Calculated properties

Crystal & Case & Method & Remark & Result \\
\hline
the reaction CHCHCH* + O* → CHCHC* + OH* on Rh(100) & - & optB88-vdW//rev-vdW-DF2 & not checked against measurements & energy change of the surface reaction, each species adsorbed on its own 0.30 eV \\
β-Si₃N₄(0001) functionalized with 6.0 NH₂ and 6.0 NH per square nanometer & reaction N-H* + Sn(tBu)(NMe2)3 → N-Sn(tBu)(NMe2)2* + HNMe2 (first ligand exchange), A_cell = 1.50 nm² & HSE06-D3(BJ)//r2SCAN+rVV10 & - & theoretical thin-slab band gap including surface states before the reaction 4.14 eV; highest occupied level of the slab relative to the vacuum level before the reaction -4.86 eV; E_LUMO − E_vac of the slab before reaction -0.73 eV; theoretical thin-slab band gap including surface states at the transition state 3.91 eV; theoretical band gap of the thin slab after the reaction step (surface states included, any gas-phase product removed) 4.03 eV; E_HOMO (slab, vs. vacuum, after reaction, any gas product removed) -4.85 eV \\
HCOOH* decomposition to COOH* and H* on the (111) face of iridium carrying 1.9 acetylacetonate groups per square nanometer & 1.61 nm² cell, acac: acetylacetonate & r2SCAN+rVV10//rev-vdW-DF2 & the same calculation in rev-vdW-DF2 missed its lab check on clean surfaces' barriers; any barrier to entering the layer is left out & saddle-point energy with respect to the gaseous reactant -0.53 eV \\
amorphous mixed oxide of indium, gallium and zinc in the atomic proportions 2:1:3 & Zn atom (bonded to 5 O; 2.41 Å from the defect) at interstitial H (charge -1; as a hydroxyl; nearest metals Zn at 2.3 Å, Zn at 2.4 Å, Ga at 2.7 Å, Zn at 2.9 Å and Ga at 3.0 Å) & r2SCAN meta-GGA & such values missed their lab check; a learned potential made the glass; it may ionize in a larger cell; metals trap two of the electrons, and in HSE06 such forms are almost never as stable as charge +1 & nuclear quadrupole coupling constant C_Q of ⁶⁷Zn 24.2 MHz; quadrupolar asymmetry 0.82 \\